Calculated properties

formula	symmetry	case	theory	result
ordered Cd0.5Hg0.5Te	Pmn21	at 1 GPa	OFR2	V/N 33.7 Å3/atom
Al2Co7	P-3m1	-	PBEsol	elastic stiffness coefficient c33 395.9 GPa; elastic stiffness coefficient c44 70.81 GPa; max. atomic spin moment ms 1.664 Bohr magnetons; Voigt-Reuss-Hill Poisson ratio ν_VRH 0.346; longitudinal wave velocity of the polycrystalline aggregate 6.188 km s⁻¹; transverse elastic wave velocity in the polycrystal 2.999 km s⁻¹
ecandrewsite (zinc metatitanate)	-	under uniaxial strain of +1.5% in the [0001] direction	LDA	V/N 10.0 Å3/atom
nickel perrhenate (NiRe2O8)	P-3m1	-	LDA+U	V/N 14.7 Å3/atom
B4Ti3Zn	Pmmm	-	LDA	DOS near EF (about ±0.2 eV) 0.198 states/eV per atom
vanadium disulfide (VS2)	R-3m	with the lattice vectors of NbS2	r²SCAN+rVV10	DOS near EF (about ±0.2 eV) 0.349 states/eV per atom; avg. Fermi velocity vF 1.234 10⁵ m/s; spin polarisation near the Fermi level 96.66 %; max. atomic spin moment ms 1.184 Bohr magnetons
Li3AsO4	I-42m	-	r²SCAN+D3(BJ)	average electron effective mass 0.58 m0
RhPt2Zn	Cmmm	-4.5% biaxial strain in the (001) plane	WC	avg. Fermi velocity vF 4.526 10⁵ m/s